DFT (LDA) run on boron-doped wurtzite GaN (8.33% of cation sites), (0001) film at -3% biaxial strain, one quasi-random Ga44B4N48 cell, single domain (remark: not checked against measurements; functionals disagree widely) finished: piezoelectric constant e33 = 0.29 C m⁻²
r2SCAN+rVV10 run on Sc-doped wurtzite AlN with Sc on 33.3% of cation sites, filling adjacent (0001) planes one after another, stress-free, Al32Sc16N48 cell, single domain finished: piezoelectric constant e33 = 1.61 C m⁻², piezoelectric constant e31 = -0.52 C m⁻², piezoelectric constant e15 = -0.40 C m⁻², clamped-film piezoelectric coefficient e31,f = -1.27 C m⁻²
DFT-HSE06 run on Ce-substituted Pca2₁ Hf0.5Zr0.5O2, 12.5% of cation sites, stress-free, one quasi-random Hf14Zr14Ce4O64 cell, single domain, axis 1 the long one and 3 along the polarization as counted from fluorite (remark: not checked against measurements) finished: piezoelectric constant e33 = -1.44 C m⁻², piezoelectric constant e31 = -1.86 C m⁻², piezoelectric constant e32 = -1.55 C m⁻², piezoelectric constant e15 = -0.28 C m⁻², piezoelectric constant e24 = 0.58 C m⁻²
DFT (LDA) run on wurtzite AlN with Be on 2.08% of the cation sites and O on 2.08% of the anion sites, stress-free, one quasi-random Al47BeN47O cell, single domain (remark: not checked against measurements) finished: piezoelectric constant e33 = 1.66 C m⁻², piezoelectric constant e31 = -0.63 C m⁻², piezoelectric constant e15 = -0.34 C m⁻², clamped-film piezoelectric coefficient e31,f = -1.13 C m⁻²
r2SCAN+rVV10 run on wurtzite AlN with Ge on 12.5% of the cation sites and compensating vacancies on 4.17% of the cation sites, stress-free, one quasi-random Al40Ge6N48 cell, single domain (remark: not checked against measurements) finished: piezoelectric constant e33 = 1.46 C m⁻², piezoelectric constant e31 = -0.55 C m⁻², piezoelectric constant e15 = -0.32 C m⁻², clamped-film piezoelectric coefficient e31,f = -0.95 C m⁻²
DFT-PBEsol run on polar o-phase of Hf0.5Zr0.5O2 (Pca2₁), (101) film at +2% biaxial strain, one quasi-random Hf16Zr16O64 cell, single domain, axis 1 the long one and 3 along the polarization as counted from fluorite (remark: not checked against measurements) finished: piezoelectric constant e33 = -1.51 C m⁻², piezoelectric constant e31 = -2.28 C m⁻², piezoelectric constant e32 = -1.65 C m⁻², piezoelectric constant e15 = -0.32 C m⁻², piezoelectric constant e24 = 0.79 C m⁻²
DFT-PBEsol run on lanthanum-doped wurtzite Al0.67Sc0.33N (8.33% of cation sites), (0001) film at -1% biaxial strain, one quasi-random Al28Sc16La4N48 cell, single domain (remark: not checked against measurements) finished: piezoelectric constant e33 = 2.30 C m⁻², piezoelectric constant e31 = -0.66 C m⁻², piezoelectric constant e15 = -0.52 C m⁻², clamped-film piezoelectric coefficient e31,f = -1.98 C m⁻²
DFT-PBEsol run on Sr-doped polar orthorhombic ZrO2 (Pca2₁) with Sr on 3.12% of cation sites and charge-compensating vacancies on 1.56% of O sites, stress-free, one quasi-random Zr31SrO63 cell, single domain, axis 1 the long one and 3 along the polarization as counted from fluorite (remark: not checked against measurements) finished: piezoelectric constant e33 = -1.49 C m⁻², piezoelectric constant e31 = -1.38 C m⁻², piezoelectric constant e32 = -1.85 C m⁻², piezoelectric constant e15 = -0.24 C m⁻², piezoelectric constant e24 = 0.70 C m⁻²
DFT-PBEsol run on wurtzite-type Ga0.75Sc0.25N with charge-balanced vacancy concentrations of 4.17% on the cation sublattice and 4.17% on the N sublattice, stress-free, one quasi-random Ga34Sc12N46 cell, single domain (remark: not checked against measurements) finished: piezoelectric constant e33 = 0.81 C m⁻², piezoelectric constant e31 = -0.86 C m⁻², piezoelectric constant e15 = -0.48 C m⁻², clamped-film piezoelectric coefficient e31,f = -1.15 C m⁻²
DFT (LDA) run on Hf0.5Zr0.5O2 (polar orthorhombic, No. 29) doped with La and Ta on 6.25% and 6.25% of the cation sites respectively, (001) film at 0% biaxial strain, one quasi-random Hf14Zr14La2Ta2O64 cell, single domain, axis 1 the long one and 3 along the polarization as counted from fluorite (remark: not checked against measurements) finished: piezoelectric constant e33 = -1.75 C m⁻², piezoelectric constant e31 = -1.37 C m⁻², piezoelectric constant e32 = -1.44 C m⁻², piezoelectric constant e15 = -0.16 C m⁻², piezoelectric constant e24 = 0.80 C m⁻²
DFT (LDA) run on polar orthorhombic (Pca21) Hf0.5Zr0.5O2 with Ba on 3.12% of the cation sites and compensating vacancies on 1.56% of the O sites, (111) film at +2% biaxial strain, one quasi-random Zr16Hf15BaO63 cell, single domain, axis 1 the long one and 3 along the polarization as counted from fluorite (remark: not checked against measurements) finished: piezoelectric constant e33 = -1.42 C m⁻², piezoelectric constant e31 = -1.65 C m⁻², piezoelectric constant e32 = -1.69 C m⁻², piezoelectric constant e15 = -0.30 C m⁻², piezoelectric constant e24 = 0.67 C m⁻²
r2SCAN+rVV10 run on polar orthorhombic (Pca21) HfO2 with Mg on 3.12% of the cation sites and compensating vacancies on 1.56% of the O sites, (001) film at -1% biaxial strain, one quasi-random Hf31MgO63 cell, single domain, axis 1 the long one and 3 along the polarization as counted from fluorite (remark: not checked against measurements) finished: piezoelectric constant e33 = -0.95 C m⁻², piezoelectric constant e31 = -1.01 C m⁻², piezoelectric constant e32 = -1.37 C m⁻², piezoelectric constant e15 = -0.11 C m⁻², piezoelectric constant e24 = 0.69 C m⁻²